[harmonic transition-state theory on RPBE//rev-vdW-DF2] the reaction AlBrI3* → AlI3* + Br* on Al-terminated Al3Ta(110): log10 of the backward rate constant in s⁻¹ (300 °C, per site at unit coverages) = 4.3
[RPBE//rev-vdW-DF2] reaction NbHCp2* → NbCp2* + H* on Si-terminated NbSi2(10-12) (remark: this method puts whole depositions too far uphill): reaction energy (each species adsorbed separately) = 0.28 eV
[LDA] perovskite SrTiO₃:Zr (4 Zr_Ti per 8 f.u.), unstressed Cc phase, one quasi-random configuration, a ≤ b ≤ c in the pseudocubic frame (remark: the same calculation in r2SCAN+rVV10 missed its lab check; the cell is polar, so this may be a frozen ferroelectric's response; omits the quantum motion that keeps real SrTiO3 non-polar): soft-mode frequency along a = 68 cm-1, soft-mode frequency along b = 68 cm-1, soft-mode frequency along c = 68 cm-1, soft-mode share of the ionic permittivity along a = 0.13, soft-mode share of the ionic permittivity along b = 0.26, soft-mode share of the ionic permittivity along c = 0.26
[r²SCAN-D4//PBE0-D3(BJ)] gas-phase reaction Zr(NMe2)(OMe)3 → ZrH(OMe)3 + MeN=CH2 (remark: not checked against measurements): reaction enthalpy at 298 K = 192.8 kJ/mol
[r²SCAN+rVV10] clean Ru(0001) surface after uptake of 1.3 N atoms/nm², reaction NH3(g) → N(surface) + 3/2 H2(g), 0.76 nm^2 surface supercell (remark: this method missed its lab check): mean reaction energy (from zero up to this coverage) = -0.43 eV
[rev-vdW-DF2] CH₃OH* → CH₂OH* + H* on Rh(211) (remark: not checked against measurements): reaction energy (each species adsorbed separately) = -0.35 eV
[B2GP-PLYP-D3(BJ)//ωB97X-D3(BJ)] gas-phase ion-pair formation e⁻ + RuMe(CO) → RuMe⁻ + CO⁺ + e⁻ (remark: not checked against measurements): thermochemical threshold energy at 0 K = 15.71 eV
[ωB97M-V//r²SCAN+rVV10] 4H-polytype SiC, (0001) surface with bilayer steps, remaining dangling bonds terminated by H, reaction Cl* → Cl(g) (desorption of a radical) at a surface C atom at a step's edge, neighbouring C capped by H, 2.62 nm² simulation cell (remark: not checked against measurements): desorption energy = 3.40 eV